Computed values

When the (110) Cs2RbFeF6 surface (space group #225) (9.7 Å thin film) is calculated with r2SCAN+rVV10, the magnetic moment per atom is 0.50 μB/atom.

We ran r²SCAN on the (110) surface of CoPt2Pd (space group P4/mmm) (5.7 Å film) and found that its magnetic moment per atom is 0.80 μB/atom.

When MgMnTe2 (space group #115) is calculated with PBEsol+U+SOC (remark: not the ground state), the magnetic moment per atom is 1.25 μB/atom.

When NpPd2Si2 (space group #139) is calculated with HISS (remark: not the ground state), the magnetic moment per atom is 0.87 μB/atom.